Computed values

Q: What does GGA-PBEsol give for the (11-20) face of SnGe4STe4 (R3m) (6.3 Å film)?
A: The average nearest-neighbor distance ⟨d_NN⟩ is 2.630 angstrom, the film thickness (nucleus to nucleus) is 4.184 angstrom and the smallest interatomic separation is 2.443 angstrom.

Q: What does GGA-PBEsol give for the (110) face of Al2RhRu (P4/mmm) (10.5 Å film)?
A: The average nearest-neighbor distance ⟨d_NN⟩ is 2.548 angstrom, the film thickness (nucleus to nucleus) is 8.412 angstrom and the smallest interatomic separation is 2.519 angstrom.

Q: What does GGA-PBEsol give for the (110) surface of Na3Cu2F5 (I4/mmm) (4.8 Å film)?
A: The average nearest-neighbor distance ⟨d_NN⟩ is 2.035 angstrom, the film thickness (nucleus to nucleus) is 3.780 angstrom and the smallest interatomic separation is 1.895 angstrom.

Q: What does PBE+D3(BJ) give for an isolated sheet of SnHfSe4 (C2/m) (1 layer)?
A: The average nearest-neighbor distance ⟨d_NN⟩ is 2.691 angstrom, the vertical height h between the lowest and highest atoms is 3.209 angstrom, the unit-cell edge length a is 3.713 angstrom and the b-axis lattice constant is 6.692 angstrom.

Task: estimate the GGA-PBEsol result for the (11-20) face of Mg4S3Te (P3m1) (4.2 Å film).
Answer: average nearest-neighbor distance ⟨d_NN⟩ 2.444 angstrom, film thickness (nucleus to nucleus) 2.939 angstrom and smallest interatomic separation 2.329 angstrom

Q: What does PBE+D3(BJ) give for an isolated sheet of GaInSeTe (R3m) (2 layers)?
A: The average nearest-neighbor distance ⟨d_NN⟩ is 2.638 angstrom, the vertical height h between the lowest and highest atoms is 13.54 angstrom and the mean interlayer spacing ⟨d⟩ is 8.306 angstrom.

Task: estimate the r²SCAN result for the (001) surface of HfSe2 (P21/c) (9.9 Å film).
Answer: average nearest-neighbor distance ⟨d_NN⟩ 2.564 angstrom, film thickness (nucleus to nucleus) 9.231 angstrom and smallest interatomic separation 2.452 angstrom

Q: What does GGA-PBEsol give for the (100) face of D023 Al3Zr (4.0 Å film)?
A: The average nearest-neighbor distance ⟨d_NN⟩ is 2.723 angstrom, the film thickness (nucleus to nucleus) is 2.954 angstrom and the smallest interatomic separation is 2.600 angstrom.

Task: estimate the GGA-PBE result for the (010) face of Mg2STe (Cm) (8.7 Å film).
Answer: average nearest-neighbor distance ⟨d_NN⟩ 2.506 angstrom, film thickness (nucleus to nucleus) 7.483 angstrom and smallest interatomic separation 2.376 angstrom

Q: What does GGA-PBEsol give for the (110) surface of MgCu (P4mm) (4.4 Å film)?
A: The average nearest-neighbor distance ⟨d_NN⟩ is 2.522 angstrom, the film thickness (nucleus to nucleus) is 3.300 angstrom and the smallest interatomic separation is 2.341 angstrom.

Task: estimate the GGA-PBE result for the (100) face of alpha-As2Te3 (20.9 Å film).
Answer: average nearest-neighbor distance ⟨d_NN⟩ 2.741 angstrom, film thickness (nucleus to nucleus) 21.17 angstrom and smallest interatomic separation 2.658 angstrom

Q: What does LDA give for the (010) surface of ScCoSi (Pnma) (3.9 Å film)?
A: The average nearest-neighbor distance ⟨d_NN⟩ is 2.265 angstrom, the film thickness (nucleus to nucleus) is 2.249 angstrom and the smallest interatomic separation is 2.191 angstrom.

Task: estimate the GGA-PBE result for the (110) face of VCrO4-III (13.9 Å film).
Answer: average nearest-neighbor distance ⟨d_NN⟩ 1.747 angstrom, film thickness (nucleus to nucleus) 12.22 angstrom and smallest interatomic separation 1.669 angstrom

Task: estimate the GGA-PBEsol result for the (001) face of Fe (Fm-3m) (3.4 Å film) (remark: doubtful).
Answer: average nearest-neighbor distance ⟨d_NN⟩ 2.245 angstrom, film thickness (nucleus to nucleus) 1.463 angstrom and smallest interatomic separation 2.245 angstrom

Task: estimate the GGA-PBEsol result for the (11-20) face of ZrSiC2 (R3m) (4.9 Å film).
Answer: average nearest-neighbor distance ⟨d_NN⟩ 1.930 angstrom, film thickness (nucleus to nucleus) 3.588 angstrom and smallest interatomic separation 1.818 angstrom

Q: What does GGA-PBE give for the (100) face of Nb3Ta2N5 (C2) (20.7 Å film)?
A: The average nearest-neighbor distance ⟨d_NN⟩ is 2.188 angstrom, the film thickness (nucleus to nucleus) is 19.61 angstrom and the smallest interatomic separation is 1.993 angstrom.